Computed values

- MoMgF8 (P21212, No. 18): r2SCAN+rVV10 formation energy per atom -3.02 eV/atom
- Ag3InGeO5 (Pna21): r²SCAN formation energy per atom -0.99 eV/atom
- Au2Cu3Ti (C2/m, No. 12): r²SCAN formation energy per atom -0.21 eV/atom
- Fe5LaP3 (Cmcm, No. 63): GGA-PBEsol formation energy per atom -0.77 eV/atom
- Mo3Ga2N6 (P63/mcm, No. 193): r²SCAN formation energy per atom -0.48 eV/atom
- MgB2O4 (magnesium metaborate) (I-4, No. 82): r²SCAN formation energy per atom -2.71 eV/atom
- SnMg4O5 (C2/m, No. 12): r2SCAN+rVV10 formation energy per atom -2.60 eV/atom
- TiZn2Te4 (P21/m, No. 11): r2SCAN+rVV10 formation energy per atom -0.60 eV/atom
- Ru2Cu2O5 (C2, No. 5): r²SCAN formation energy per atom -0.90 eV/atom
- Cs3FeI5 (Pma2): r2SCAN+U+rVV10 formation energy per atom -1.30 eV/atom
- Zn3Mn2Sb4 (Pm, No. 6): r2SCAN+rVV10 formation energy per atom -0.07 eV/atom
- H2Si3CO5 (Fmm2, No. 42): r2SCAN+rVV10 formation energy per atom -2.13 eV/atom